Computed values

According to SevenNet-l3i5 (machine-learned potential), BaCu2O2 (space group I4_1/amd, No. 141) (uniaxial strain ∥ [001]: +3%) has a strain energy per atom of 4.108 meV atom⁻¹ and a uniaxial tensile stress (negative in compression) of 2.553 GPa.

According to r2SCAN, In3Al2Sb3As2 (space group Cm, No. 8) (ε_biax = +2% in the (001) plane) has a strain energy per atom of 6.772 meV atom⁻¹ and an average in-plane normal stress (+ tensile, − compressive) of 1.789 GPa.

At the PET-OMAD-S (machine-learned potential) level, Ag5Cu3 (space group I4mm, No. 107) (uniaxial strain ∥ [100]: -3%) shows a strain energy per atom of 2.927 meV atom⁻¹ and a uniaxial tensile stress (negative in compression) of -1.866 GPa.

According to PET-MAD-S 1.6 (machine-learned potential), NaAuC2 (space group P4/mmm, No. 123) (ε_biax = +2% in the (001) plane) has a strain energy per atom of 2.865 meV atom⁻¹ and an average in-plane normal stress (+ tensile, − compressive) of 1.245 GPa.

According to PET-OMat-S (machine-learned potential), CeLi2In (space group P4/mmm, No. 123) (+1.5% [001]/[100] shear strain) (remark: doubtful: it relaxed to a cell whose proportions differ from the given one's by over 8%) has a strain energy per atom of 0.493 meV atom⁻¹ and a shear stress σs of 0.463 GPa.

At the PET-OMat-S (machine-learned potential) level, chalcopyrite cadmium germanium arsenide (ε_biax = -1.5% in the (110) plane) shows a strain energy per atom of 3.590 meV atom⁻¹ and an average in-plane normal stress (+ tensile, − compressive) of -1.478 GPa.

According to PET-OMat-S+D3(BJ) (machine-learned potential), Zr2TiPd2Ni2As4 (space group Pm, No. 6) (ε_biax = +3% in the (001) plane) has a strain energy per atom of 20.27 meV atom⁻¹ and an average in-plane normal stress (+ tensile, − compressive) of 6.344 GPa.

At the PBEsol level, InGa3Al2As2Sb4 (space group P1) (-1% uniaxial strain along [010]) shows a strain energy per atom of 0.746 meV atom⁻¹ and a uniaxial tensile stress (negative in compression) of -0.826 GPa.

At the PET-OMat-S (machine-learned potential) level, indium β-alumina (InAl11O17) (ε_biax = +2% in the (10-10) plane) shows a strain energy per atom of 7.756 meV atom⁻¹ and an average in-plane normal stress (+ tensile, − compressive) of 5.526 GPa.

At the PET-MAD-S 1.6 (machine-learned potential) level, orthorhombic dichromium boride (uniaxial strain ∥ [100]: +3%) shows a strain energy per atom of 10.58 meV atom⁻¹ and a uniaxial tensile stress (negative in compression) of 11.99 GPa.

According to SevenNet-0+D3(BJ) (machine-learned potential), cadmium metastannate (space group R-3c, No. 167) (ε_biax = +2% in the (0001) plane, all other strains zero) has a strain energy per atom of 13.24 meV atom⁻¹ and an average in-plane normal stress (+ tensile, − compressive) of 8.071 GPa.

At the MEAM (force field) level, Cr3Ni (space group Pm-3n) (+0.5% biaxial strain in the (001) plane) shows a strain energy per atom of 0.929 meV atom⁻¹ and an average in-plane normal stress (+ tensile, − compressive) of 2.429 GPa.

According to PET-OMat-S (machine-learned potential), Pd2Cu2Sn (space group C2/m) (+2% biaxial strain in the (001) plane) has a strain energy per atom of 4.687 meV atom⁻¹ and an average in-plane normal stress (+ tensile, − compressive) of 2.460 GPa.

According to PBEsol, Au2CdGeS4 (space group Pmn21) (-0.8% biaxial strain in the (100) plane) has a strain energy per atom of 0.637 meV atom⁻¹ and an average in-plane normal stress (+ tensile, − compressive) of -0.508 GPa.

At the r2SCAN level, Cd5Hg2Te7 (space group R3m) (+1.5% biaxial strain in the (0001) plane) shows a strain energy per atom of 3.251 meV atom⁻¹ and an average in-plane normal stress (+ tensile, − compressive) of 1.050 GPa.

According to vdW-DF-cx, GaAl4N2P3 (space group I-4m2, No. 119) (uniaxial strain ∥ [001]: +1%) has a strain energy per atom of 0.393 meV atom⁻¹ and a uniaxial tensile stress (negative in compression) of 0.738 GPa.